SnZn3Se4 [R3m] | PET-OMat-S (machine-learned potential) | elastic constant C11: 46.58 GPa | elastic constant C12: 56.86 GPa | elastic constant C13: 25.63 GPa | elastic constant C33: 78.91 GPa | elastic constant C44: -121.2 GPa
CaPtH4 [Immm, no. 71] | MS2 | calculated band gap: 1.56 eV
In2GaAl2N5 [R3m, no. 160], +2% uniaxial strain along [1-100] | DFT (PBEsol) | energy relative to the unstrained cell: 3.334 meV/atom | uniaxial stress, positive in tension: 4.280 GPa
InAl2SeS2 [C2/m] | rVV10 | hole mass (harmonic mean over directions): 0.964 m_e | shear modulus (Hill average): 13.67 GPa | Young's modulus (Hill average): 35.19 GPa | highest zone-centre vibration of the computed cell: 454.7 cm⁻¹ | energy of mixing from InAl2S3 and InAl2Se3 in the C2/m structure: -5.726 meV/atom | Poisson's ratio (Hill average): 0.287
ordered Ge0.5Si0.5C [P-6m2, no. 187], -1% uniaxial strain along [11-20] | PBEsol+D3(BJ) | calculated smallest direct gap: 1.704 eV
Nb5V [C2/m] | DFT-LDA | density of states within about 0.2 eV of the Fermi level: 1.568 states/eV per atom
4H-silicon carbide [P6_3mc, no. 186], at 2.5 GPa | PET-OMAD-S (machine-learned potential) | elastic constant C44: 149.2 GPa | Poisson's ratio (Hill average): 0.184 | longitudinal speed of sound in a polycrystal: 11.91 km/s | transverse speed of sound in a polycrystal: 7.412 km/s | elastic Debye temperature: 1120 K [experimental value: SiC (4-layer polytype, P63mc) at ambient pressure: Poisson's ratio 0.21 (298 K, 4H or 6H polytype); SiC (4H, P63mc) at ambient pressure: C44 163 GPa (300 K), longitudinal speed of sound 13.5 km/s, Debye temperature 1300 K (300 K); SiC (phase not stated) at ambient pressure: transverse speed of sound 7.49 km/s]
Ba2SrAl2As4 [C2/m, no. 12] | r2SCAN meta-GGA | calculated band gap: 0.56 eV
HfNbSi2As2 [P4mm, no. 99] | HSE06 hybrid DFT | calculated band gap: 0.00 eV
LaCu2BiO2Se2 [P4mm, no. 99], +0.5% biaxial strain in the (100) plane | MACE-MPA-0 (machine-learned potential) | volume: 18.3 Å³ per atom
Na3H2F [P-3m1, no. 164] | r2SCAN meta-GGA | lowest optical phonon at the zone centre (negative if imaginary): 112.0 cm⁻¹ | mean electronic relative permittivity: 2.465 | long-wavelength refractive index (mean over directions): 1.570 | birefringence (extraordinary less ordinary index): -0.040
AgIn3P2Se2 [P-4m2, no. 115] | SOGGA11-X | calculated band gap: 2.75 eV
Zr6CoSe2 [P-62m, no. 189] | r2SCAN meta-GGA | energy of formation: -0.78 eV per atom
MgCdSnS3 [P3m1, no. 156], -0.5% biaxial strain in the (11-20) plane | DFT (PBEsol) | calculated band gap: 0.47 eV
Mn2IrGe [P4/mmm, no. 123] | PET-OMat-S (machine-learned potential) | bulk modulus: 141 GPa
SrIn5 [F-43m, no. 216] | r2SCAN meta-GGA | energy of formation: -0.23 eV per atom